Computed values

[PBE+U] orthorhombic SnFeLiO4 in Imma: volume = 11.9 Å³ per atom
[PBEsol+D3(BJ)] cubic ordered Mg0.75Zn0.25Se in Pm-3m: volume = 19.0 Å³ per atom
[PBE+D3(BJ)] tetragonal CuKH3 in I4/mcm, (001) in-plane biaxial strain of +3%: volume = 11.7 Å³ per atom
[DFT (PBE)] rhombohedral PbMgRh2Li4 in R3m: volume = 16.0 Å³ per atom